DFT results

formula  symmetry  system  method  result
terbium sesquisulfide  Pnma, #62  for T = 300 K  r2SCAN meta-GGA  lattice thermal conductivity along the a axis within a single 100 nm grain 1.6 W m⁻¹ K⁻¹; lattice thermal conductivity κ_L of an individual 100 nm crystallite along the b axis 3.0 W m⁻¹ K⁻¹; intragrain lattice thermal conductivity along c for a grain size of 100 nm 1.3 W m⁻¹ K⁻¹
Li2TeO4  P4122  at 600 K  r2SCAN meta-GGA  50% thermal conductivity accumulation frequency 53 cm^-1; 90% thermal conductivity accumulation frequency 124 cm^-1
MnInO3  P63cm  -  r2SCAN+U  single-axis rms displacement u_rms (Mn, 0 K) 0.039 Å; single-axis rms displacement u_rms (In, 0 K) 0.033 Å; single-axis rms displacement u_rms (O, 0 K) 0.054 Å
ordered Hg0.2Cd0.8S  R3m, #160  for T = 300 K  r2SCAN+rVV10  third- to second-order force ratio F_3/F_2 in percent at classical thermal displacements 25; 100 × τ_4ph⁻¹/τ_total⁻¹ for heat-carrying modes 35; off-diagonal contribution to lattice thermal conductivity in percent 7